the gas-phase dissociative electron attachment e⁻ + IrCp(CO)(CNMe) → IrCp(CO) + CNMe⁻ (as loosely held pieces), CNMe: methyl isocyanide; PBE0-D3(BJ)//ωB97X-D3(BJ) (remark: not checked against measurements; a ground state's spin is unsure); thermochemical threshold energy at 0 K: 3.43 eV
gas-phase dissociative attachment (e + ZrF₄(AsH₃) → AsH₃ + ZrF₄⁻); B2GP-PLYP-D3(BJ)//ωB97X-D3(BJ) (remark: not checked against measurements); thermochemical threshold energy at 0 K: -0.16 eV
electron-induced dipolar dissociation of gaseous BH₂(SiH₃) into H⁻ and BH(SiH₃)⁺; r2SCAN-D4//ωB97X-D3(BJ) (remark: not checked against measurements); thermochemical threshold energy at 0 K: 11.21 eV
gas-phase EI fragmentation ZnCl₂ + e⁻ → [ZnCl]⁺ + Cl + 2e⁻; CCSD(T)//ωB97X-D3(BJ) (remark: not checked against measurements); thermochemical threshold energy at 0 K: 13.34 eV
electron-induced dipolar dissociation of gaseous MnCl₂ into Cl⁻ and MnCl⁺; r2SCAN-D4//ωB97X-D3(BJ) (remark: not checked against measurements); thermochemical threshold energy at 0 K: 8.87 eV
the gas-phase dissociative electron attachment e⁻ + IrMe(CO)2 → Ir(CO)2 + CH3⁻; CCSD(T)//ωB97X-D3(BJ) (remark: not checked against measurements); thermochemical threshold energy at 0 K: 2.31 eV
dissociative ionization channel e⁻ + [CuCl]2(g) → CuCl⁺(g) + CuCl(g) + 2 e⁻; CCSD(T)//ωB97X-D3(BJ) (remark: not checked against measurements); thermochemical threshold energy at 0 K: 12.47 eV
the gas-phase dissociative ionization e⁻ + AsH2(SH) → AsH2 + SH⁺ + 2 e⁻; r2SCAN-D4//ωB97X-D3(BJ) (remark: not checked against measurements); thermochemical threshold energy at 0 K: 12.87 eV
gas-phase dissociative ionization e⁻ + Ge(OH)(OtBu) → Ge(OtBu) + OH⁺ + 2 e⁻; r2SCAN-D4//ωB97X-D3(BJ) (remark: not checked against measurements); thermochemical threshold energy at 0 K: 17.41 eV
gas-phase dissociative electron attachment e⁻ + Cu(acac)(SMe2) → Cu(SMe2) + acac⁻, acac: acetylacetonato; B2GP-PLYP-D3(BJ)//ωB97X-D3(BJ) (remark: not checked against measurements); thermochemical threshold energy at 0 K: 1.56 eV
electron-induced dipolar dissociation of gaseous Ta(O)H into H⁻ and TaO⁺; PBE0-D3(BJ)//ωB97X-D3(BJ) (remark: not checked against measurements; a ground state's spin is unsure); thermochemical threshold energy at 0 K: 9.88 eV
gas-phase dissociative electron attachment e⁻ + SnCl3(acac) → SnCl3 + acac⁻, acac: acetylacetonato; ωB97M-V//ωB97X-D3(BJ) (remark: not checked against measurements); thermochemical threshold energy at 0 K: 0.38 eV